Crystal, Space group, Method, Result
nickelphosphide (trinickel phosphide), -, r2SCAN meta-GGA, average DOS within approximately ±0.4 eV of the Fermi level 0.617 states/eV per atom
La9Ni2Sn3, P-3m1, BLYP, average DOS within approximately ±0.4 eV of the Fermi level 1.065 states/eV per atom
Mn₄FeRu₃Ni₄Al₄, "P4̄3m, No. 215", AM05, average DOS within approximately ±0.4 eV of the Fermi level 0.754 states/eV per atom; spin polarisation of the electronic states near the Fermi level 52.26 %; highest spin magnetic moment among all atomic sites 2.993 μ_B
TaIrO₄, "Pmn2₁, No. 31", DFT (PBEsol), average DOS within approximately ±0.4 eV of the Fermi level 0.365 states/eV per atom